Calculated properties

PW91 run on Fe2Co3 (I4/mmm), (001) surface, 14.2 Å film finished: electron work function = 3.7 eV
optB88-vdW run on C1 N2 Nb1 Ti2 (10-10) surface (P-3m1), 5.3 Å thick film finished: electron work function = 4.2 eV
PBE run on Pd1 Pt1 Si2 Ti2 (1 0 0) surface (Pmn2_1), 7.6 Å thick film finished: electron work function = 4.5 eV
r2SCAN+D3(BJ) run on Mo1 Nb1 Se4 (Cm), free-standing 2D crystal, 1-layer finished: electron work function = 5.7 eV
PBEsol run on Ag, thin film exposing the (0001) face, roughly 12 angstroms thick finished: electron work function = 4.6 eV
PBEsol run on C1 Hf1 N1 Nb1 (11-20) surface (P3m1), 6.2 Å thick film finished: electron work function = 3.9 eV
r2SCAN run on ordered Zr0.25Ti0.75 (0001) surface (P6_3/mmc), 9.4 Å thick film finished: electron work function = 4.4 eV
WC run on B27 TiSi (0 0 1) surface, 5.0 Å thick film finished: electron work function = 4.1 eV
PBE run on TaNbN2 (Imm2), (100) surface, 10.1 Å film finished: electron work function = 4.7 eV
PBEsol run on N2 Ta1 W1 (11-20) surface (P3m1), 4.5 Å thick film finished: electron work function = 3.5 eV
PBE run on Ir1 O4 Ti1 (1 0 0) surface (Cmmm), 12.7 Å thick film finished: electron work function = 5.8 eV
PBE run on NiSi2 (P-3m1), (11-20) surface, 5.7 Å film finished: electron work function = 4.4 eV [experimental value: NiSi2 (Fm-3m): work function = 5.03 eV]
r2SCAN run on AgCu2 (P-3m1), (11-20) surface, 5.4 Å film finished: electron work function = 4.3 eV
LDA run on rock-salt TiN (1 1 0) surface, 4.5 Å thick film finished: electron work function = 3.5 eV [experimental value: TiN (Fm-3m): work function = 3.9 eV (device electrode)]
PBE run on D019 YAl3 (0001) surface (P6_3/mmc), 6.8 Å thick film finished: electron work function = 3.4 eV
PBE run on Si4 Ti1 V1 (1 1 0) surface (F222), 6.1 Å thick film finished: electron work function = 4.2 eV
rSCAN run on Hf2SeSTe2, sheet finished: electron work function = 4.8 eV
PBE run on Mn1 N1 V1 (1 1 0) surface (I4_1md), 7.0 Å thick film finished: electron work function = 3.9 eV
PBEsol run on B2 Co1 Fe1 (0 1 0) surface (Pmc2_1), 7.8 Å thick film finished: electron work function = 4.8 eV
r2SCAN run on Ge4 Sc1 Ta1 (1 1 0) surface (F222), 4.4 Å thick film finished: electron work function = 3.9 eV
LDA run on Mo3Al (Immm), (010) surface, 4.4 Å film finished: electron work function = 5.0 eV
PBE run on V2AlC MAX phase (P63/mmc), (10-10) surface, 12.6 Å film finished: electron work function = 3.9 eV
r2SCAN run on Al4 Cu1 Pt1 (11-20) surface (R-3m), 4.1 Å thick film finished: electron work function = 4.5 eV
PBEsol run on SnCu, (10-10) film, about 7 Å thick, with Bi for the outermost Sn finished: electron work function = 4.5 eV